Relaxed structures from a DFT study of the aqueous cleavage of the Ge-O bond of Ge(OH)F2-OSiH3 (a cluster model of SiGe's oxide) by H3PO4; 3 further explicit waters

They can include metastable forms and fragments. Learned potentials proposed many of the starting structures.

The reactants' complex (2 F, 1 Ge, 13 H, 9 O, 1 P and 1 Si atoms, singlet), relaxed in B3LYP-D4 in a continuum of water:
27
pbc="F F F"
O -0.22 -1.504 2.877
Ge -0.539 -2.345 1.388
F -1.113 -3.898 1.978
F -2.002 -1.863 0.536
O 0.718 -2.822 0.284
Si 2.138 -2.202 -0.327
O 1.474 2.084 0.336
P 0.327 1.293 1.049
O -0.956 2.167 0.842
O 0.685 0.978 2.456
O 0.071 -0.066 0.288
O -3.121 0.763 0.965
O 0.934 2.551 -2.202
O -0.633 0.25 -2.128
H 0.15 -0.582 2.77
H 1.879 -1.475 -1.588
H 2.795 -1.317 0.659
H 2.994 -3.38 -0.6
H -3.755 0.981 0.263
H -1.836 1.649 0.894
H 1.303 2.318 -0.631
H -2.834 -0.151 0.776
H -0.279 -0.455 -2.693
H 0.455 3.381 -2.364
H 1.706 2.581 -2.792
H -0.1 1.051 -2.339
H -0.244 0.013 -0.698

The products' complex (2 F, 1 Ge, 13 H, 9 O, 1 P and 1 Si atoms, singlet), relaxed in B3LYP-D4 in a continuum of water:
27
pbc="F F F"
O -2.204 -2.407 -1.952
Ge -1.354 -1.359 -0.798
F -2.47 0.027 -1.23
F -0.145 -2.734 -0.366
O -0.174 0.717 2.106
Si 1.023 0.086 3.084
O 2.007 -1.278 -0.109
P 1.577 -0.275 -1.237
O 2.218 -0.907 -2.539
O 0.033 -0.33 -1.395
O 2.061 1.105 -0.971
O 0.343 2.524 0.33
O -1.752 2.63 -1.108
O -1.763 -1.145 0.937
H -1.797 -3.289 -1.971
H 1.036 -1.389 2.958
H 0.758 0.469 4.492
H 2.315 0.667 2.655
H 1.388 -2.048 -0.035
H 2.145 -0.365 -3.345
H 1.057 2.042 -0.215
H 0.107 1.865 1.068
H -1.571 2.949 -2.006
H -2.034 1.692 -1.213
H -0.815 0.08 1.691
H -1.492 -1.929 1.445
H -0.497 2.601 -0.274

An intermediate (2 F, 1 Ge, 13 H, 9 O, 1 P and 1 Si atoms, singlet), relaxed in B3LYP-D4 in a continuum of water:
27
pbc="F F F"
O 0.625 -0.089 -2.421
Ge 0.45 -1.013 -0.704
F 2.138 -1.622 -0.888
F -0.165 -2.499 -1.544
O -1.267 -0.374 -0.525
Si -2.658 -0.845 -1.289
O 0.855 2.976 0.301
P 0.627 1.681 0.998
O 1.351 1.7 2.397
O 1.162 0.453 0.22
O -0.897 1.398 1.317
O 0.497 2.445 -2.356
O 1.188 -0.843 3.239
O 0.343 -2.015 1.012
H 0.559 0.95 -2.389
H -3.684 0.165 -0.933
H -2.483 -0.874 -2.76
H -3.109 -2.178 -0.82
H 0.67 -1.55 1.845
H 1.333 0.805 2.84
H -0.382 2.761 -2.617
H 0.616 2.734 -1.414
H -1.266 0.736 0.657
H 0.56 -0.991 3.966
H 2.028 -1.227 3.544
H -0.539 -2.373 1.217
H 1.446 -0.312 -2.893

An intermediate (2 F, 1 Ge, 13 H, 9 O, 1 P and 1 Si atoms, singlet), relaxed in B3LYP-D4 in a continuum of water:
27
pbc="F F F"
O 0.579 0.137 -2.42
Ge 0.448 -0.981 -0.973
F 2.117 -1.672 -1.159
F -0.252 -2.404 -1.869
O -1.264 -0.455 -0.437
Si -2.716 -1.181 -0.755
O 1.34 2.902 0.303
P 0.748 1.605 0.889
O 1.231 1.589 2.369
O 1.234 0.369 0.145
O -0.809 1.651 0.85
O 1.168 2.756 -2.202
O 0.489 -0.833 3.112
O 0.401 -2.154 0.717
H 0.916 1.8 -2.346
H -2.998 -1.221 -2.21
H -2.773 -2.556 -0.205
H -3.745 -0.347 -0.086
H 1.164 -2.757 0.748
H 0.986 0.718 2.815
H 0.431 3.279 -2.556
H 1.274 2.925 -0.75
H -1.173 0.827 0.347
H -0.373 -0.852 3.562
H 1.098 -1.302 3.706
H 0.412 -1.654 1.581
H 0.067 -0.188 -3.176

An intermediate (2 F, 1 Ge, 13 H, 9 O, 1 P and 1 Si atoms, singlet), relaxed in B3LYP-D4 in a continuum of water:
27
pbc="F F F"
O 2.696 -0.008 0.087
Ge 1.102 -0.646 -0.551
F 1.129 -2.148 0.469
F 1.752 -1.598 -1.954
O -0.778 -1.34 -1.09
Si -1.258 -2.968 -1.097
O -0.13 2.482 -0.047
P -0.333 1.595 1.212
O 0.381 2.207 2.436
O 0.153 0.181 0.924
O -1.842 1.595 1.612
O 2.83 1.627 2.237
O -2.813 0.318 -0.528
O 0.758 0.827 -1.654
H 3.303 0.22 -0.633
H -1.54 -3.427 0.278
H -2.495 -3.014 -1.909
H -0.175 -3.742 -1.725
H 0.228 1.893 -0.85
H 1.413 2.006 2.429
H -3.001 0.933 -1.258
H 3.153 1.102 2.986
H -3.628 -0.199 -0.414
H -2.392 1.169 0.889
H -1.512 -0.676 -0.914
H 0.166 0.602 -2.389
H 2.833 1.009 1.453

An intermediate (2 F, 1 Ge, 13 H, 9 O, 1 P and 1 Si atoms, singlet), relaxed in B3LYP-D4 in a continuum of water:
27
pbc="F F F"
O 0.459 -0.016 -2.384
Ge 0.453 -1.001 -0.851
F 2.098 -1.72 -1.033
F -0.347 -2.456 -1.582
O -1.371 -0.446 -0.338
Si -2.837 -1.243 -0.606
O 1.271 2.959 0.051
P 0.59 1.738 0.739
O 1.123 1.841 2.214
O 1.157 0.435 0.125
O -0.916 1.756 0.661
O 1.225 2.573 -2.482
O 0.419 -0.565 3.161
O 0.363 -2.019 0.9
H 0.101 -0.505 -3.14
H -3.857 -0.358 -0.001
H -3.064 -1.387 -2.058
H -2.81 -2.555 0.068
H 1.08 -2.671 0.976
H 0.891 1.015 2.729
H 2.109 2.618 -2.879
H 1.281 2.878 -0.978
H -1.337 0.517 0.101
H -0.454 -0.57 3.588
H 1.021 -0.969 3.808
H 0.39 -1.465 1.736
H 0.963 1.614 -2.524

An intermediate (2 F, 1 Ge, 13 H, 9 O, 1 P and 1 Si atoms, singlet), relaxed in B3LYP-D4 in a continuum of water:
27
pbc="F F F"
O 0.689 -1.03 -1.993
Ge -0.275 -1.27 -0.504
F 1.169 -2.077 0.366
F -1.68 -0.376 -1.308
O -1.315 -2.664 -0.19
Si -1.054 -4.052 0.682
O 1.492 -0.413 2.521
P 0.869 0.706 1.595
O 2.039 1.092 0.619
O 0.352 1.824 2.419
O -0.269 0.063 0.74
O -1.273 2.208 -1.344
O -1.5 3.198 0.955
O 1.23 1.679 -1.823
H 1.547 -1.48 -1.914
H -2.335 -4.796 0.646
H -0.702 -3.741 2.088
H 0.013 -4.879 0.071
H 1.653 -1.243 2.021
H 1.779 1.415 -0.297
H -1.573 1.257 -1.304
H -0.286 2.141 -1.568
H -1.362 2.626 -0.381
H -1.297 4.147 0.957
H -0.829 2.774 1.55
H 1.138 0.745 -2.131
H 1.78 2.147 -2.472

The products' complex (2 F, 1 Ge, 13 H, 9 O, 1 P and 1 Si atoms, singlet), relaxed in B3LYP-D4 in a continuum of water:
27
pbc="F F F"
O 3.071 0.101 0.592
Ge 1.684 -0.712 -0.186
F 0.983 -2.19 0.487
F 2.767 -1.72 -1.249
O -1.522 -1.147 -1.779
Si -1.748 -2.782 -1.985
O -0.07 2.184 -0.341
P -0.137 1.588 1.106
O 0.509 2.569 2.105
O 0.531 0.221 1.111
O -1.617 1.523 1.568
O 3.01 2.299 2.19
O -3.166 0.173 -0.023
O 0.84 0.081 -1.558
H 3.91 -0.189 0.196
H -1.953 -3.452 -0.678
H -2.925 -3.042 -2.851
H -0.52 -3.283 -2.64
H 0.273 1.491 -0.998
H 1.554 2.5 2.181
H -3.799 0.746 -0.49
H 3.321 2.059 3.078
H -3.712 -0.467 0.465
H -2.247 1.006 0.96
H -2.13 -0.661 -1.167
H -0.029 -0.382 -1.731
H 3.122 1.484 1.638
